fluorite-type NiSi$_{2}$, antimony substitutional on silicon by RPBE (remark: not checked against measurements) -> isotropic principal value of the elastic dipole (positive if it expands the crystal) 12.7 eV
fcc Ni, gallium substitutional by RPBE (remark: this method missed its lab check) -> isotropic principal value of the elastic dipole (positive if it expands the crystal) 2.7 eV